According to r2SCAN+U+rVV10, monoclinic KMn₂InCl₈ [C2/m] has an electron density-of-states effective mass of 0.71 m₀, a conduction band effective density of states Nc at room temperature of 1.5e+19 cm⁻³, an E(next same-spin CB) − E(lowest CB) of 0.40 eV, an effective mass of holes of 8.0 m₀, a m*_DOS,h of 6.6 m₀ and an effective density of states for holes at room temperature of 4.3e+20 cm⁻³.
At the r2SCAN+rVV10 level, monoclinic Na₂PuSbTe₄ [P2/m] shows an electron density-of-states effective mass of 9.5 m₀, a conduction band effective density of states Nc at room temperature of 7.3e+20 cm⁻³, an E(next same-spin CB) − E(lowest CB) of 0.11 eV, an effective mass of holes of 0.54 m₀, a m*_DOS,h of 1.9 m₀ and an effective density of states for holes at room temperature of 6.4e+19 cm⁻³.
According to r2SCAN+rVV10, K2Cd3Ge2S8 [C2] has an electron density-of-states effective mass of 0.31 m₀, a conduction band effective density of states Nc at room temperature of 4.3e+18 cm⁻³, an energy offset of the second conduction band from the first of 1.12 eV, an effective mass of holes of 1.1 m₀, a m*_DOS,h of 0.98 m₀ and an effective density of states for holes at room temperature of 2.4e+19 cm⁻³.
At the r²SCAN level, sodalite-type tetracalcium trialuminate shows an electron density-of-states effective mass of 0.48 m₀, a conduction band effective density of states Nc at room temperature of 8.3e+18 cm⁻³, an energy offset of the second conduction band from the first of 2.27 eV, a m*_DOS,h of 36 m₀, an effective density of states for holes at room temperature of 5.4e+21 cm⁻³ and an energy separation ΔE to the next valence band of 0.00 eV.